Task: estimate the ωB97M-V//PBE0-D3(BJ) result for the gas-phase reaction InCl2(Me-amd) → InCl2 + Me-amd (Me-amd: N,N'-dimethylacetamidinato) (remark: not checked against measurements).
Answer: bond dissociation enthalpy at 298 K 341.6 kJ/mol, Gibbs energy of reaction at 298 K and 1 bar 288 kJ/mol, Gibbs energy of reaction at 500 K and 1 bar 249 kJ/mol and Gibbs energy of reaction at 700 K and 1 bar 209 kJ/mol

Task: estimate the CCSD(T)//PBE0-D3(BJ) result for the gas-phase reaction TeF → Te + F (remark: spin-orbit coupling is treated only roughly).
Answer: bond dissociation enthalpy at 298 K 332.9 kJ/mol

Q: What does CCSD(T)//PBE0-D3(BJ) give for the gas-phase reaction Pd(allyl)(hfac) → Pd(allyl) + hfac (hfac: hexafluoroacetylacetonato) (remark: not checked against measurements)?
A: The bond dissociation enthalpy at 298 K is 440.9 kJ/mol.

Q: What does ωB97M-V//PBE0-D3(BJ) give for the gas-phase reaction AsMe2(NHMe) → AsMe2 + NHMe (remark: not checked against measurements)?
A: The bond dissociation enthalpy at 298 K is 260.7 kJ/mol, the Gibbs energy of reaction at 298 K and 1 bar is 208 kJ/mol, the Gibbs energy of reaction at 500 K and 1 bar is 172 kJ/mol and the Gibbs energy of reaction at 700 K and 1 bar is 136 kJ/mol.

Q: What does ωB97M(2)//PBE0-D3(BJ) give for the gas-phase reaction AlH2(OH) → AlH2 + OH (remark: not checked against measurements)?
A: The bond dissociation enthalpy at 298 K is 545.4 kJ/mol.

Task: estimate the CCSD(T)//PBE0-D3(BJ) result for the gas-phase reaction WCl2(OH)4 → WCl(OH)4 + Cl.
Answer: bond dissociation enthalpy at 298 K 254.1 kJ/mol

Q: What does CCSD(T)//PBE0-D3(BJ) give for the gas-phase reaction SnMeF3 → SnMeF2 + F?
A: The bond dissociation enthalpy at 298 K is 479.3 kJ/mol.

Q: What does PBE0-D3(BJ) give for the gas-phase reaction ZrCl3(OMe) → ZrCl2(OMe) + Cl (remark: not checked against measurements)?
A: The bond dissociation enthalpy at 298 K is 482.5 kJ/mol and the reaction entropy at 298 K and 1 bar is 154 J/(mol K).

Q: What does r²SCAN-D4//PBE0-D3(BJ) give for the gas-phase reaction NbCl5(NCMe) → NbCl5 + MeCN (NCMe: acetonitrile) (remark: not checked against measurements)?
A: The bond dissociation enthalpy at 298 K is 69.0 kJ/mol.

Task: estimate the r²SCAN-D4//PBE0-D3(BJ) result for the gas-phase reaction GaH2(OiPr) → GaH(OiPr) + H (remark: not checked against measurements).
Answer: bond dissociation enthalpy at 298 K 320.0 kJ/mol

Task: estimate the ωB97M(2)//PBE0-D3(BJ) result for the gas-phase reaction Ir(MeCp)(CO)2 → Ir(CO)2 + MeCp (remark: not checked against measurements; far from the other functionals; spin-orbit coupling is treated only roughly).
Answer: bond dissociation enthalpy at 298 K 426.5 kJ/mol

Task: estimate the CCSD(T)//PBE0-D3(BJ) result for the gas-phase reaction InCl(NH2)2 → In(NH2)2 + Cl (remark: not checked against measurements).
Answer: bond dissociation enthalpy at 298 K 390.2 kJ/mol

Q: What does CCSD(T)//PBE0-D3(BJ) give for the gas-phase reaction GaCl3(NHMe2) → GaCl3 + HNMe2?
A: The bond dissociation enthalpy at 298 K is 161.7 kJ/mol.

Task: estimate the ωB97M-V//PBE0-D3(BJ) result for the gas-phase reaction ZnCl(OAc) → ZnCl + OAc (remark: not checked against measurements).
Answer: bond dissociation enthalpy at 298 K 431.0 kJ/mol, Gibbs energy of reaction at 298 K and 1 bar 382 kJ/mol, Gibbs energy of reaction at 500 K and 1 bar 347 kJ/mol and Gibbs energy of reaction at 700 K and 1 bar 312 kJ/mol

Task: estimate the ωB97M-V//PBE0-D3(BJ) result for the gas-phase reaction SiCl3(acac) → SiCl2(acac) + Cl (acac: acetylacetonato).
Answer: bond dissociation enthalpy at 298 K 286.5 kJ/mol, Gibbs energy of reaction at 298 K and 1 bar 248 kJ/mol, Gibbs energy of reaction at 500 K and 1 bar 219 kJ/mol and Gibbs energy of reaction at 700 K and 1 bar 191 kJ/mol

Q: What does CCSD(T)//PBE0-D3(BJ) give for the gas-phase reaction InMe2(dmp) → InMe2 + dmp (dmp: 3-dimethylaminopropyl) (remark: not checked against measurements)?
A: The bond dissociation enthalpy at 298 K is 327.6 kJ/mol.

Task: estimate the CCSD(T)//PBE0-D3(BJ) result for the gas-phase reaction AlMe2(dmp) → AlMe2 + dmp (dmp: 3-dimethylaminopropyl) (remark: not checked against measurements).
Answer: bond dissociation enthalpy at 298 K 436.2 kJ/mol

Task: estimate the ωB97M-V//PBE0-D3(BJ) result for the gas-phase reaction Ge(NMe2)4 → Ge(NMe2)3 + NMe2 (remark: not checked against measurements).
Answer: bond dissociation enthalpy at 298 K 305.3 kJ/mol, Gibbs energy of reaction at 298 K and 1 bar 242 kJ/mol, Gibbs energy of reaction at 500 K and 1 bar 198 kJ/mol and Gibbs energy of reaction at 700 K and 1 bar 155 kJ/mol

Q: What does PBE0-D3(BJ) give for the gas-phase reaction NbF5(PH3) → NbF5 + PH3 (remark: not checked against measurements)?
A: The bond dissociation enthalpy at 298 K is 48.4 kJ/mol and the reaction entropy at 298 K and 1 bar is 141 J/(mol K).

Q: What does ωB97M(2)//PBE0-D3(BJ) give for the gas-phase reaction NbCl → Nb + Cl (remark: not checked against measurements; spin-orbit coupling is treated only roughly)?
A: The bond dissociation enthalpy at 298 K is 439.0 kJ/mol.

Q: What does PBE0-D3(BJ) give for the gas-phase reaction In(NMe2)(OiPr)2 → In(NMe2)(OiPr) + OiPr (remark: not checked against measurements)?
A: The bond dissociation enthalpy at 298 K is 278.0 kJ/mol and the reaction entropy at 298 K and 1 bar is 194 J/(mol K).

Q: What does ωB97M-V//PBE0-D3(BJ) give for the gas-phase reaction SiMe3(SiH3) → SiMe3 + SiH3?
A: The bond dissociation enthalpy at 298 K is 333.3 kJ/mol, the Gibbs energy of reaction at 298 K and 1 bar is 285 kJ/mol, the Gibbs energy of reaction at 500 K and 1 bar is 251 kJ/mol and the Gibbs energy of reaction at 700 K and 1 bar is 219 kJ/mol.

Q: What does ωB97M(2)//PBE0-D3(BJ) give for the gas-phase reaction RuCpEt(CO)2 → RuCp(CO)2 + Et (remark: not checked against measurements)?
A: The bond dissociation enthalpy at 298 K is 237.3 kJ/mol.

Task: estimate the r²SCAN-D4//PBE0-D3(BJ) result for the gas-phase reaction AsMe2(NEt2) → AsMe2 + NEt2 (remark: not checked against measurements).
Answer: bond dissociation enthalpy at 298 K 205.4 kJ/mol

Task: estimate the CCSD(T)//PBE0-D3(BJ) result for the gas-phase reaction TaCpCl4 → TaCpCl3 + Cl.
Answer: bond dissociation enthalpy at 298 K 321.2 kJ/mol

Task: estimate the ωB97M(2)//PBE0-D3(BJ) result for the gas-phase reaction Rh(Me-amd)(cod) → Rh(cod) + Me-amd (Me-amd: N,N'-dimethylacetamidinato, cod: 1,5-cyclooctadiene) (remark: not checked against measurements; far from the other functionals).
Answer: bond dissociation enthalpy at 298 K 407.1 kJ/mol

Q: What does PBE0-D3(BJ) give for the gas-phase reaction TiCp(NEtMe)3 → TiCp(NEtMe)2 + NEtMe (remark: not checked against measurements)?
A: The bond dissociation enthalpy at 298 K is 258.8 kJ/mol and the reaction entropy at 298 K and 1 bar is 223 J/(mol K).

Task: estimate the PBE0-D3(BJ) result for the gas-phase reaction MnEt(CO)5 → Mn(CO)5 + Et.
Answer: bond dissociation enthalpy at 298 K 160.7 kJ/mol and reaction entropy at 298 K and 1 bar 190 J/(mol K)

Task: estimate the ωB97M(2)//PBE0-D3(BJ) result for the gas-phase reaction GaMe2(StBu) → GaMe2 + StBu (remark: not checked against measurements).
Answer: bond dissociation enthalpy at 298 K 356.2 kJ/mol

Q: What does CCSD(T)//PBE0-D3(BJ) give for the gas-phase reaction CuCp(CO) → CuCp + CO?
A: The bond dissociation enthalpy at 298 K is 204.0 kJ/mol.

Task: estimate the PBE0-D3(BJ) result for the gas-phase reaction InFCl2 → InFCl + Cl (remark: not checked against measurements).
Answer: bond dissociation enthalpy at 298 K 349.4 kJ/mol and reaction entropy at 298 K and 1 bar 136 J/(mol K)

Task: estimate the ωB97M-V//PBE0-D3(BJ) result for the gas-phase reaction BF2(OH) → BF2 + OH (remark: not checked against measurements).
Answer: bond dissociation enthalpy at 298 K 632.6 kJ/mol, Gibbs energy of reaction at 298 K and 1 bar 586 kJ/mol, Gibbs energy of reaction at 500 K and 1 bar 553 kJ/mol and Gibbs energy of reaction at 700 K and 1 bar 521 kJ/mol